Simulation summary

crystal & symmetry & system & method & result \\
\hline
AlInAsSb & Pmm2 & ε_biax = +0.5% in the (001) plane & hybrid DFT (HSE06) & calculated energy gap 0.6 eV \\
ZnNa2Si2O6 & Fdd2 & +1.5% axial strain in the [010] direction & DFT (PBE) & longest Zn bond length in the first coordination shell 1.990 angstrom; avg. transverse strain ε_T -0.502 % \\